{"formula": "wurtzite ZnO", "case": "on the r2SCAN structure", "xc": "mTASK", "calculated smallest direct band-gap energy E_g,dir [eV]": 2.08, "experimental value": "band gap = 3.2 eV (300 K)"}
{"formula": "VCuRb2S4", "sg": "Fddd", "case": "on the r2SCAN+rVV10 structure", "xc": "DD-r2SCANH with spin-orbit coupling", "calculated smallest direct band-gap energy E_g,dir [eV]": 3.26}
{"formula": "Pb2NbO8Se2Cl", "sg": "P2_1", "case": "on the r2SCAN structure", "xc": "DD-r2SCANH with spin-orbit coupling", "calculated smallest direct band-gap energy E_g,dir [eV]": 4.66}
{"formula": "CaI2", "sg": "P-3m1", "xc": "PBE0", "calculated smallest direct band-gap energy E_g,dir [eV]": 6.10}